Simulation summary

Mg2IrZnO6 (R3, No. 146) | MACE-MPA-0 (machine-learned potential) (remark: without LO-TO splitting) | highest phonon wavenumber at q = 0 (without LO–TO splitting) 622 cm^-1
Rh7Ag (Fm-3m, No. 225) | PET-OMAD-S (machine-learned potential) (remark: without LO-TO splitting) | highest phonon wavenumber at q = 0 (without LO–TO splitting) 258 cm^-1
C2H9N4O4As (Cc), at 1 GPa | r2SCAN+D3(BJ) (remark: without LO-TO splitting) | highest phonon wavenumber at q = 0 (without LO–TO splitting) 3558 cm^-1
ScHfAu4Si2 (Amm2, No. 38) | DFT-PBEsol (remark: without LO-TO splitting) | highest phonon wavenumber at q = 0 (without LO–TO splitting) 315 cm^-1
Pb2BiTaO6 (P4/mmm, No. 123) | MACE-MPA-0 (machine-learned potential) (remark: without LO-TO splitting) | highest phonon wavenumber at q = 0 (without LO–TO splitting) 759 cm^-1
Fe2NiB2 (P4/mbm) | DFT (r2SCAN) (remark: doubtful; without LO-TO splitting) | highest phonon wavenumber at q = 0 (without LO–TO splitting) 746 cm^-1
LaTlInYSe4 (P2/m, No. 10) | PET-MAD-S 1.6 (machine-learned potential) (remark: without LO-TO splitting) | highest phonon wavenumber at q = 0 (without LO–TO splitting) 174 cm^-1
Sn6Ge3Si5 (R3m) | PET-OMAD-S (machine-learned potential) (remark: without LO-TO splitting) | highest phonon wavenumber at q = 0 (without LO–TO splitting) 368 cm^-1